compound & symmetry & system & functional & distance from scandium to the furthest atom in its first coordination sphere [Å] & avg. transverse strain ε$_{T}$ [%] \\
\hline
orthorhombic scandium tantalate & No. 36 & -1.2% uniaxial deformation along [100] & r²SCAN & 2.505 & 0.537 \\